AB-type thermal ALD process for Ir on Ir(111) (A = Ir(butadiene)Cp, B = O3), doses: 10 Pa for 2 s then 100 Pa for 10 s, with 5 s purges; a mean-field microkinetic model on rev-vdW-DF2 (worse than guessing on published processes) (remark: this model missed its lab check; the model has no sink for the precursor's carbon, so any that stays limits growth; saturation is unsure, as dense layers rebuild the surface; self-limited growth); net Ir loading per cycle at T = 300 °C 2.0 atoms/nm²; net Ir loading per cycle at T = 400 °C 0.41 atoms/nm²